First-principles data

When Rb4Y3ScS8 (space group R-3m) is calculated with r2SCAN+rVV10, the electron density of states mass is 0.81 m_e, the effective density of conduction states at 300 K is 1.8e+19 per cm³, the distance to the next conduction band is 0.04 eV, the hole mass is 0.88 m_e, the hole density of states mass is 1.8 m_e and the effective density of valence states at 300 K is 5.9e+19 per cm³.
We ran DFT-r2SCAN on Ba7Ti2Ta4O21 (space group R-3m) and found that its electron density of states mass is 3.5 m_e, its effective density of conduction states at 300 K is 1.6e+20 per cm³, its distance to the next conduction band is 0.00 eV, its hole mass is 2.7 m_e, its hole density of states mass is 2.4 m_e and its effective density of valence states at 300 K is 9.3e+19 per cm³.
When TlMo2O2Cl7 (space group P-1) is calculated with r2SCAN+U+rVV10, the electron density of states mass is 15 m_e, the effective density of conduction states at 300 K is 1.5e+21 per cm³, the distance to the next conduction band of its spin is 0.13 eV, the hole mass is 5.6 m_e, the hole density of states mass is 7.6 m_e and the effective density of valence states at 300 K is 5.2e+20 per cm³.
When Sm3SbO3 (space group C2/m) is calculated with DFT-r2SCAN, the electron density of states mass is 3.5 m_e, the effective density of conduction states at 300 K is 1.6e+20 per cm³, the distance to the next conduction band is 0.20 eV, the hole mass is 0.33 m_e, the hole density of states mass is 1.5 m_e and the effective density of valence states at 300 K is 4.7e+19 per cm³.
When LiNbO3 (space group P21/c) is calculated with DFT-r2SCAN, the electron density of states mass is 9.3 m_e, the effective density of conduction states at 300 K is 7.1e+20 per cm³, the distance to the next conduction band is 0.00 eV, the hole mass is 5.0 m_e, the hole density of states mass is 7.9 m_e and the effective density of valence states at 300 K is 5.6e+20 per cm³.
We ran DFT-r2SCAN on La(H2PO2)3 (space group P-1) and found that its electron density of states mass is 35 m_e, its effective density of conduction states at 300 K is 5.3e+21 per cm³, its distance to the next conduction band is 0.00 eV, its hole mass is 3.2 m_e, its hole density of states mass is 3.2 m_e and its effective density of valence states at 300 K is 1.4e+20 per cm³.
When Ca4GaSb (space group Pnma) is calculated with DFT-r2SCAN, the electron density of states mass is 0.57 m_e, the effective density of conduction states at 300 K is 1.1e+19 per cm³, the distance to the next conduction band is 0.00 eV, the hole mass is 0.54 m_e, the hole density of states mass is 3.8 m_e and the effective density of valence states at 300 K is 1.8e+20 per cm³.
We ran DFT-r2SCAN on Rb2HPO3 (space group Pnma) and found that its electron density of states mass is 2.7 m_e, its effective density of conduction states at 300 K is 1.1e+20 per cm³, its distance to the next conduction band is 0.00 eV, its hole mass is 5.6 m_e, its hole density of states mass is 6.9 m_e and its effective density of valence states at 300 K is 4.5e+20 per cm³.